Calculated properties

formula & symmetry & functional & result \\
\hline
Nb3TeICl6 & P3m1 & r2SCAN+rVV10 shifted to the HSE06 gap & refractive index at 589 nm (across c) 2.39; refractive index at 589 nm (along c) 2.79 \\
CaGa$_{6}$Se$_{10}$ & C2 & r2SCAN+rVV10 shifted to the HSE06 gap & refractive index at 589 nm (at 36° from a) 2.66; refractive index at 589 nm (along b) 2.67; refractive index at 589 nm (at 36° from c) 2.69 \\
F$_{3}$KOV & C2/m & r2SCAN+U shifted to the HSE06 gap & refractive index at 589 nm (along b) 1.49; refractive index at 589 nm (at 5° from c) 1.51; refractive index at 589 nm (nearly perpendicular to the bc plane) 1.75 \\
RbSe$_{5}$Sr$_{2}$U & Immm & r2SCAN+rVV10 shifted to the HSE06 gap & refractive index at 589 nm (along a) 2.91; refractive index at 589 nm (along b) 3.05; refractive index at 589 nm (along c) 3.06 \\